Calculated properties

tetragonal PbTiO$_3$(001) film (space group P4mm) between two short-circuited RuO$_2$-terminated SrRuO$_3$(001) electrodes, 9 cation-containing layers, PbO facing the electrodes, cubic SrRuO$_3$ perovskite strained into registry with the film, atomically abrupt, monodomain by r2SCAN+rVV10 (remark: not checked against measurements; the film is so thin that its interfaces distort its middle) => out-of-plane polarization of the mid-film structure, evaluated at zero field 30.5 μC/cm², mid-film electric displacement 28.3 μC/cm², mid-film strain along the film normal, referenced to bulk with identical in-plane lattice constants -4.8 %
shorted metal-insulator-metal capacitor with TiN(001) electrodes and a wurtzite Al$_{0.67}$Sc$_{0.33}$N(0001) dielectric, thickness = 8 cation planes, lower-concentration cation in ordered zigzag chains, misfit strain applied to the rock-salt TiN electrodes, abrupt interfaces and a single domain assumed by r2SCAN+rVV10 (remark: not checked against measurements; the electrode is strained by up to 5.6%; a band edge is near the Fermi level in r2SCAN+rVV10, so carriers may spill into the film) => out-of-plane zero-field polarization of the structure at the film center, relative to the layered hexagonal phase 98.8 μC/cm², mid-film electric displacement 95.7 μC/cm²
a shorted capacitor of polar (Pca21) Hf0.5Zr0.5O2 (111) between Ru(0001) electrodes, 6 cation planes thick, ordered alloy, hcp Ru strained to fit the film, abrupt single-domain model, polarization counted from cubic fluorite, with Y in place of all the outermost cations and 1/2 O removed for each outermost cation at its top interface, polarized toward the top interface by r2SCAN+rVV10 (remark: not checked against measurements) => zero-field out-of-plane polarisation of the structure at the film centre, referenced to the cubic fluorite phase 35.8 μC/cm², mid-film electric displacement 36.7 μC/cm², mid-film strain along the film normal, referenced to bulk with identical in-plane lattice constants 0.2 %, mean out-of-plane polar shift between the cation and anion sublattices in the bulk 0.17 angstrom
tetragonal P4mm PbTiO$_3$(001) ferroelectric capacitor with Pt(001) electrodes under short-circuit boundary conditions, 17 cation planes thick, ending in PbO, fcc Pt strained to fit the film, abrupt single-domain model, with Sr in place of all the outermost cations at its top interface, polarized away from the top interface by r2SCAN+rVV10 (remark: not checked against measurements) => out-of-plane polarization of the mid-film structure, evaluated at zero field 83.6 μC/cm², mid-film electric displacement 82.2 μC/cm², mid-film strain along the film normal, referenced to bulk with identical in-plane lattice constants -0.9 %, mean out-of-plane polar shift between the cation and anion sublattices in the bulk 0.41 angstrom
orthorhombic (Pca2_1) Hf$_{0.5}$Zr$_{0.5}$O$_2$(001) ferroelectric capacitor with Mo(110) electrodes at zero bias, 8 cation planes thick, ordered alloy, bcc Mo strained to fit the film, abrupt single-domain model, polarization counted from cubic fluorite, with 1/2 O removed and 1/2 N added for each outermost cation at its top interface, polarized away from the top interface by r2SCAN+rVV10 (remark: not checked against measurements) => zero-field out-of-plane polarisation of the structure at the film centre, referenced to the cubic fluorite phase 54.8 μC/cm², mid-film electric displacement 54.6 μC/cm², mid-film strain along the film normal, referenced to bulk with identical in-plane lattice constants 0.0 %, mean out-of-plane polar shift between the cation and anion sublattices in the bulk 0.29 angstrom
orthorhombic (Pca2_1) Hf$_{0.5}$Zr$_{0.5}$O$_2$(001) ferroelectric capacitor with W(110) electrodes at zero bias, abrupt single-domain model, ordered alloy of 8 cation layers, bcc W coherently strained to the film, cubic fluorite as the polarization reference, full Al substitution of the terminal cations and 1/2 O vacancies per terminal cation at the top interface, polarized downward by r2SCAN+rVV10 (remark: not checked against measurements) => zero-field out-of-plane polarisation of the structure at the film centre, referenced to the cubic fluorite phase 50.8 μC/cm², mid-film electric displacement 49.7 μC/cm², mid-film strain along the film normal, referenced to bulk with identical in-plane lattice constants 0.0 %, mean out-of-plane polar shift between the cation and anion sublattices in the bulk 0.29 angstrom